Computed values

Formula, Case, Functional, Remark, Standard free energy change ΔG° at 25 °C [kJ mol⁻¹]
"aqueous conversion of [GeF2(OH)2(H2O)2] (octahedral, singlet) to [GeF2(OH)2] (tetrahedral, singlet)", balanced by liquid water, r2SCAN-D4/SMD//B3LYP-D4 with no outer waters, not checked against measurements, -7.5
"aqueous conversion of [Ru(C5H8NO2)(H2O)4]²⁺ (octahedral, doublet, ligand bound by 1 amine N and 1 carboxyl O) to [Ru(C5H9NO2)(OH)(H2O)4]²⁺ (octahedral, doublet, ligand bound by 1 carboxyl O, protonated at amine N)", "balanced by liquid water; ligand, in any protonation state: L-prolinate", LC-ωPBE-D3(BJ)/SMD//B3LYP-D4 with no outer waters, not checked against measurements, 22.6
"aqueous conversion of [In(HO2)2(H2O)4]⁺ (octahedral, singlet, ligand bound by 2 O, protonated at O ×2) to [In(HO2)2(H2O)5]⁺ (capped octahedral, singlet, ligand bound by 2 O, protonated at O ×2)", "balanced by liquid water; ligand, in any protonation state: peroxide", ωB97M-V/SMD//B3LYP-D4 with 12 explicit outer waters and a learned potential's vibrations, not checked against measurements; unsure by about 10 kJ/mol; a structure keeps a stray imaginary mode, 20.0
"aqueous conversion of [Ru(HO2)2(H2O)4]²⁺ (octahedral, singlet, ligand bound by 2 O, protonated at O ×2) to [Ru(HO2)2(H2O)4]²⁺ (octahedral, triplet, ligand bound by 2 O, protonated at O ×2)", "ligand, in any protonation state: peroxide", r2SCAN-D4/SMD//B3LYP-D4 with no outer waters, not checked against measurements, 25.9
"aqueous conversion of [Cu(S2O3)(H2O)3]⁻ (roughly seesaw, singlet, ligand bound by 1 S) to [Cu(S2O3)(H2O)2]⁻ (T-shaped, singlet, ligand bound by 1 S)", "balanced by liquid water; ligand, in any protonation state: thiosulfate", PBE0-D3(BJ)/SMD//B3LYP-D4 with no outer waters, not checked against measurements, -4.9
"aqueous conversion of [VO(C3H2O4)(OH)(H2O)2] (distorted octahedral, singlet, ligand bound by 2 carboxyl O) to [VO2(C3H3O4)(H2O)] (trigonal bipyramidal, singlet, ligand bound by 2 carboxyl O, protonated at carboxyl O)", "balanced by liquid water; ligand, in any protonation state: malonate", r2SCAN-D4/SMD//B3LYP-D4 with no outer waters, not checked against measurements, 9.5
"aqueous conversion of [Ce(OH)3(H2O)3] (distorted octahedral, doublet) to [Ce(OH)3(H2O)] (tetrahedral, doublet)", balanced by liquid water, LC-ωPBE-D3(BJ)/SMD//B3LYP-D4 with no outer waters, not checked against measurements, -5.0
"aqueous conversion of [Ru(NH2OH)2(H2O)4]³⁺ (octahedral, doublet, ligand bound by 1 O on N and 1 amine N, protonated at O on N and amine N) to [Ru(NH2OH)2(H2O)4]³⁺ (octahedral, doublet, ligand bound by 2 O on N, protonated at amine N ×2)", "ligand, in any protonation state: hydroxylamine", PBE0-D3(BJ)/SMD//B3LYP-D4 with no outer waters, not checked against measurements, 3.8
"aqueous conversion of [TeO(C2H4NO2)(OH)4]⁻ (octahedral, singlet, ligand bound by 1 amine N) to [TeO2(C2H4NO2)(OH)2]⁻ (octahedral, singlet, ligand bound by 1 amine N and 1 carboxyl O)", "balanced by liquid water; ligand, in any protonation state: glycinate", ωB97M-V/SMD//B3LYP-D4 with no outer waters, not checked against measurements, 7.4
"the aqueous conversion of [Co(C2H3O2)(OH)(H2O)4] (octahedral, quartet, ligand bound by 1 carboxyl O) to [Co(C2H3O2)(OH)(H2O)2] (trigonal bipyramidal, quartet, ligand bound by 2 carboxyl O)", "balanced by liquid water; ligand, in any protonation state: acetate", ωB97M-V/SMD//B3LYP-D4 with no outer waters, not checked against measurements, -5.3
"aqueous conversion of [Ag(C2H7NO)(H2O)]⁺ (distorted T-shaped, singlet, ligand bound by 1 alcohol OH and 1 amine N, protonated at coordinated alcohol O) to [Ag(C2H7NO)(H2O)]⁺ (linear, singlet, ligand bound by 1 amine N, protonated at alcohol O)", "ligand, in any protonation state: ethanolamine", ωB97M-V/SMD//B3LYP-D4 with no outer waters, not checked against measurements, 3.1
"aqueous conversion of [TiOCl(H2O)4]⁺ (distorted octahedral, singlet) to [TiCl(OH)2(H2O)3]⁺ (octahedral, singlet)", balanced by liquid water, PBE0-D3(BJ)/SMD//B3LYP-D4 with no outer waters, not checked against measurements, -0.9
"aqueous conversion of [CeCl(H2O)7]²⁺ (dodecahedral, doublet) to [CeCl(H2O)6]²⁺ (capped trigonal prismatic, doublet)", balanced by liquid water, LC-ωPBE-D3(BJ)/SMD//B3LYP-D4 with no outer waters, not checked against measurements, 5.0
"the aqueous conversion of [Co(NH3)3(OH)]⁺ (tetrahedral, quartet) to [Co(NH3)3(OH)(H2O)]⁺ (square pyramidal, doublet)", balanced by liquid water, ωB97M-V/SMD//B3LYP-D4 with no outer waters, not checked against measurements, 60.4
"aqueous [ScF3(H2O)3] (oct, singlet) → [ScF3(H2O)2] (TBP, singlet) conversion", balanced by liquid water, ωB97M-V/SMD//B3LYP-D4 with no outer waters, not checked against measurements, 18.6
"aqueous conversion of [ZnCl3(H2O)]⁻ (tetrahedral, singlet) to [ZnCl3]⁻ (trigonal planar, singlet)", balanced by liquid water, r2SCAN-D4/SMD//B3LYP-D4 with no outer waters, not checked against measurements, 20.5
"the aqueous conversion of [Co(OH)(H2O)5]²⁺ (octahedral, singlet) to [Co(OH)(H2O)5]²⁺ (octahedral, quintet)", -, PBE0-D3(BJ)/SMD//B3LYP-D4 with no outer waters, not checked against measurements, -31.1
"aqueous conversion of [ZrF3(H2O)5]⁺ (distorted square antiprismatic, singlet) to [ZrF3(H2O)4]⁺ (capped trigonal prismatic, singlet)", balanced by liquid water, LC-ωPBE-D3(BJ)/SMD//B3LYP-D4 with no outer waters, not checked against measurements, -14.9
"aqueous conversion of [SbF2(OH)(H2O)2] (distorted square pyramidal, singlet) to [SbF2(OH)] (trigonal pyramidal, singlet)", balanced by liquid water, ωB97M-V/SMD//B3LYP-D4 with no outer waters, not checked against measurements, -17.3
"aqueous conversion of [Ga(NH3)5(H2O)]³⁺ (octahedral, singlet) to [Ga(NH3)5]³⁺ (trigonal bipyramidal, singlet)", balanced by liquid water, r2SCAN-D4/SMD//B3LYP-D4 with no outer waters, not checked against measurements, 18.7
"aqueous conversion of [Cu(H2NSO3)(H2O)5]⁺ (octahedral, doublet, ligand bound by 1 amide N) to [Cu(H2NSO3)(H2O)4]⁺ (square pyramidal, doublet, ligand bound by 1 amide N)", "balanced by liquid water; ligand, in any protonation state: sulfamate", ωB97M-V/SMD//B3LYP-D4 with no outer waters, not checked against measurements, 5.5
"aqueous conversion of [Ta(C2H3O2)(OH)4(H2O)] (octahedral, singlet, ligand bound by 1 carboxyl O) to [Ta(C2H3O2)(OH)4] (octahedral, singlet, ligand bound by 2 carboxyl O)", "balanced by liquid water; ligand, in any protonation state: acetate", LC-ωPBE-D3(BJ)/SMD//B3LYP-D4 with no outer waters, not checked against measurements, 6.6
"aqueous conversion of [Sr(C4H4O6)(H2O)7] (capped square antiprismatic, singlet, ligand bound by 2 carboxyl O, protonated at alcohol O ×2) to [Sr(C4H4O6)(H2O)5] (dodecahedral, singlet, ligand bound by 2 alcohol OH and 1 carboxyl O, protonated at coordinated alcohol O ×2)", "balanced by liquid water; ligand, in any protonation state: L-tartrate", r2SCAN-D4/SMD//B3LYP-D4 with no outer waters, not checked against measurements, -10.3
"aqueous conversion of [Zn(H2PO4)(H2O)5]⁺ (octahedral, singlet, ligand bound by 1 phosphoryl O, protonated at phosphoryl O ×2) to [Zn(H2PO4)(H2O)4]⁺ (trigonal bipyramidal, singlet, ligand bound by 1 phosphoryl O, protonated at phosphoryl O ×2)", "balanced by liquid water; ligand, in any protonation state: phosphate", LC-ωPBE-D3(BJ)/SMD//B3LYP-D4 with no outer waters, not checked against measurements, 6.5
"aqueous conversion of [RuO3(OH)(H2O)]⁻ (trigonal bipyramidal, triplet) to [RuO2(OH)3]⁻ (trigonal bipyramidal, singlet)", balanced by liquid water, LC-ωPBE-D3(BJ)/SMD//B3LYP-D4 with no outer waters, not checked against measurements, 17.9
"aqueous conversion of [TaO(C6H4O2)(OH)2(H2O)]⁻ (octahedral, singlet, ligand bound by 2 phenolic O) to [Ta(C6H4O2)(OH)4]⁻ (octahedral, singlet, ligand bound by 2 phenolic O)", "balanced by liquid water; ligand, in any protonation state: catecholate", ωB97M-V/SMD//B3LYP-D4 with 12 explicit outer waters and a learned potential's vibrations, not checked against measurements; unsure by about 10 kJ/mol, 5.0
"the aqueous conversion of [Al(OH)2(H2O)3]⁺ (trigonal bipyramidal, singlet) to [Al(OH)2(H2O)4]⁺ (octahedral, singlet)", balanced by liquid water, ωB97M-V/SMD//B3LYP-D4 with 12 explicit outer waters and a learned potential's vibrations, not checked against measurements; unsure by about 10 kJ/mol, 0.0
"aqueous conversion of [Co(NH3)2(H2O)4]²⁺ (octahedral, quartet) to [Co(NH3)2(H2O)2]²⁺ (tetrahedral, quartet)", balanced by liquid water, LC-ωPBE-D3(BJ)/SMD//B3LYP-D4 with no outer waters, not checked against measurements, 7.8
"aqueous conversion of [Y(H3SiO4)(H2O)7]²⁺ (dodecahedral, singlet, ligand bound by 1 O, protonated at O ×3) to [Y(H3SiO4)(H2O)8]²⁺ (tricapped trigonal prismatic, singlet, ligand bound by 1 O, protonated at O ×3)", "balanced by liquid water; ligand, in any protonation state: silicate", LC-ωPBE-D3(BJ)/SMD//B3LYP-D4 with no outer waters, not checked against measurements, 33.9
"aqueous conversion of [Ag(H2O)5]⁺ (trigonal bipyramidal, singlet) to [Ag(H2O)2]⁺ (linear, singlet)", balanced by liquid water, PBE0-D3(BJ)/SMD//B3LYP-D4 with no outer waters, not checked against measurements; a structure keeps a stray imaginary mode, -7.4
"the aqueous conversion of [WO2(C2H3O2)(OH)2(H2O)]⁻ (distorted octahedral, singlet, ligand bound by 1 carboxyl O) to [WO2(C2H3O2)(OH)2]⁻ (trigonal bipyramidal, singlet, ligand bound by 1 carboxyl O)", "balanced by liquid water; ligand, in any protonation state: acetate", ωB97M-V/SMD//B3LYP-D4 with no outer waters, not checked against measurements, -0.4
"aqueous conversion of [Co(HO2)(H2O)5]²⁺ (octahedral, quintet, ligand bound by 1 O, protonated at O) to [Co(HO2)(H2O)5]²⁺ (octahedral, singlet, ligand bound by 1 O, protonated at O)", "ligand, in any protonation state: peroxide", PBE0-D3(BJ)/SMD//B3LYP-D4 with no outer waters, "not checked against measurements; a ligand is largely a radical, so the oxidation state is only formal", 97.9